First-principles data

r²SCAN+rVV10 predicts that RhMgSrBa [#160] has an elastic constant (C11) of 39.0 GPa, an elastic constant (C12) of 30.5 GPa, an elastic constant (C13) of 9.3 GPa, an elastic constant (C33) of 21.6 GPa, an elastic constant (C44) of 4.1 GPa and an elastic constant (C14) of 1.4 GPa.